Computed values

Crystal; System; Theory; Remark; Infrared intensity per cell for polarization perpendicular to the surface [km/mol]
OH-terminated α-cristobalite SiO2(101) with 4.9 single Si-OH groups per nm²; "band of the Si-O stretch of OH bonded to Si (mixed with the motion of the slab's own bonds; the lower in wavenumber of 2 such; one mode per cell) at the reacting site before the step O-HfI3* + H2O → O-HfI2(OH)* + HI (earlier: HfI4 binds at O-H and loses I as HI), 1.6 nm² cell"; rev-vdW-DF2; not checked against measurements; 13
InGaZnO4 (amorphous, surface OH: 6.9 nm⁻²); "band of the bend of OH bonded to Al and In (the lower in wavenumber of 2 such; one mode per cell) at the reacting site before the step O-H* + O-AlCl2* → (O)2AlCl* + HCl (earlier: AlCl3 monomer binds at O-H and loses Cl as HCl), 1.2 nm² cell"; r²SCAN+rVV10; "not checked against measurements; one small patch, and a learned potential made the glass; other bonds also changed, which the equation doesn't show"; 120